DFT results

According to DFT-PBEsol, Fe3Co6Ni2Pd4 in Cm (ordering with Cm symmetry, 33% of pairs unlike) has a density of 9.914 g/cm³, an average nearest-neighbor distance of 2.491 Å, an a-axis length of 4.457 Å, a unit-cell edge length b of 7.727 Å, a lattice parameter c of 10.45 Å and a lattice angle β of the conventional cell of 98.03 deg.
According to DFT (r2SCAN), MgAlInS2Te2 in C2 has a density of 3.947 g/cm³, an average nearest-neighbor distance of 2.429 Å, an a-axis length of 8.371 Å, a unit-cell edge length b of 11.01 Å, a lattice parameter c of 5.991 Å and a lattice angle β of the conventional cell of 132.3 deg.
At the DFT (r2SCAN) level, Cd2SnS3 in Immm shows a density of 5.597 g/cm³, an average nearest-neighbor distance of 2.733 Å, an a-axis length of 3.933 Å, a unit-cell edge length b of 5.646 Å, a lattice parameter c of 11.75 Å and an avg. NN distance at the Cd site (6 neighbors) of 2.766 Å.
At the DFT (r2SCAN) level, NbAl5 in R32 shows a density of 3.929 g/cm³, an average nearest-neighbor distance of 2.739 Å, an a-axis length of 5.005 Å, a lattice parameter c of 13.31 Å and an avg. NN distance at the Nb site (12 neighbors) of 2.828 Å.
According to DFT (r2SCAN), Y3AlO6 in Cmc21 (at 9 GPa) has a density of 5.226 g/cm³, an average nearest-neighbor distance of 1.961 Å and a minimum nearest-neighbour distance for Al of 1.742 Å.
According to DFT (r2SCAN), CuTiO3 in Pnma has a density of 5.313 g/cm³, an average nearest-neighbor distance of 1.924 Å, an a-axis length of 5.257 Å, a unit-cell edge length b of 7.282 Å, a lattice parameter c of 5.206 Å and an avg. NN distance at the Cu site (8 neighbors) of 2.365 Å.
According to DFT (r2SCAN), Ga7P5As2 in I-4m2 has a density of 4.496 g/cm³, an average nearest-neighbor distance of 2.378 Å, an a-axis length of 3.896 Å, a lattice parameter c of 38.58 Å and an avg. NN distance at the Ga site (4 neighbors) of 2.386 Å.
At the hybrid DFT (HSE06) level, Pb3Zn4S7 in Cm shows a density of 5.184 g/cm³, an average nearest-neighbor distance of 2.426 Å, an a-axis length of 13.27 Å, a unit-cell edge length b of 3.966 Å, a lattice parameter c of 13.49 Å and a lattice angle β of the conventional cell of 90.58 deg.